DFT results

harmonic transition-state theory on r2SCAN+rVV10//rev-vdW-DF2 gives breakdown of IrCl(CO)3* into IrCl(CO)2* and CO* on an Ir(111) surface carrying a preadsorbed Si layer of 7.8 atoms per nm² (supercell area of 1.03 nm²) (remark: the same calculation in rev-vdW-DF2 missed its lab check on clean surfaces' barriers; the barrier may be far too high, as the path may not begin at the reactant's lowest pose; only an estimate, as no saddle converged; may be too fast, as any rise to the separated fragments isn't counted) a log10 of the reactive sticking probability at 300 °C of 0.0. r2SCAN+rVV10 gives the reaction Si-O + HBr → Si-Br + H-O of one molecule with one Si-O bond in amorphous Si40O70 cell representing SiOₓ at x = 1.75 (attack on Si bonded to 3 O and 1 Si, at one 1.63 Å bond chosen for a low-energy TS, the leaving O linking 2 Si at 129°) (remark: barely checked against measurements; the glass is a bond-switching model; probably about 0.2 eV too low, to judge by coupled cluster on molecules; the highest of 2 saddles) an E(TS) − E(free molecule) − E(empty glass) of 0.58 eV and an E_a (from the molecule's lowest state next to the bond) of 1.01 eV. harmonic transition-state theory on optB88-vdW//rev-vdW-DF2 predicts that the reaction Ru(dmbd)(CO)3* → Ru(CO)3* + dmbd* on Ru(10-15) precovered with 5.9 CO per nm² (1.69 nm² cell, dmbd: 2,3-dimethylbutadiene) (remark: the same calculation in rev-vdW-DF2 missed its lab check on clean surfaces' barriers; any barrier to entering the layer is left out; no saddle was found on the path; may be too fast, as any rise to the separated fragments isn't counted) has a log10 of the reactive sticking coefficient at 300 °C, neglecting site blocking by the layer of 0.0. r2SCAN gives Sr/Ti co-substituted AlN in the layered hexagonal phase, kept flat, with cation-site fractions of 8.33% and 8.33%, respectively (σ = 0, single SQS configuration, Al40Sr4Ti4N48) (remark: not checked against measurements) an energy relative to the wurtzite-type (B4) structure of 272.5 meV per formula unit.